pristine aluminum (111) substrate, N atom (bonded to 2 C and Si, and to Al of the surface) of intact adsorbed SiMe2(NMe2)2, surface coverage 0.91 nm⁻² by r²SCAN ΔSCF on r²SCAN+rVV10 geometries (remark: not checked against measurements) -> initial-state part of the N 1s shift (relative to N bonded to 2 C and Si in gaseous SiMe2(NMe2)2, after adding the adsorbate-free surface's work function) 2.77 eV
bare GaN(10-10), N atom (bonded to N and O) of intact adsorbed N2O, coverage 1.01 per nm² by r²SCAN ΔSCF on r²SCAN+rVV10 geometries (remark: its lab check passed, but had no case like this) -> N 1s initial-state shift vs. the substrate line 2.40 eV
pristine tungsten (110) substrate, N atom (bonded to 2 C and Zr) of intact adsorbed Zr(NMe2)4, surface coverage 0.88 nm⁻² by r²SCAN ΔSCF on r²SCAN+rVV10 geometries (remark: not checked against measurements; at best metastable, as a reacted form is lower) -> initial-state part of the N 1s shift (relative to N bonded to 2 C and Zr in gaseous Zr(NMe2)4, after adding the adsorbate-free surface's work function) 1.82 eV
bare TiN(100), N atom (in C12H29N3Ta; bonded to C and Ta, and to Ti of the surface) of the adsorbed product of the step Ta(NtBu)(NEt2)3 → Ta(NtBu)(NEt2)2* + NEt2*, coverage 0.86 per nm² by r²SCAN ΔSCF on r²SCAN+rVV10 geometries (remark: its lab check passed, but had no case like this; the product may have lower forms) -> N 1s initial-state shift vs. the substrate line -0.02 eV
HfO₂ layer on the (0001) surface of GaN, N atom (bonded to 4 Ga at 1.91 to 2.00 Å; 2.0 Å from the defect's centre; 1.5 Å into the GaN from the interface at the Ga face (0001) of GaN) at a Ga dangling bond (backed by three N) (charge 0; spin moment 1 μB; 0.7 Å into the GaN from the interface at the Ga face (0001) of GaN) in a stack by PBEsol ΔSCF on HSE06 geometries (remark: atoms' shifts narrowly missed their lab check; one small model of the interface) -> initial-state term of ΔEB(N 1s) relative to the same atom in the defect-free model 0.05 eV, final-state term of ΔEB(N 1s) relative to the same atom in the defect-free model -0.12 eV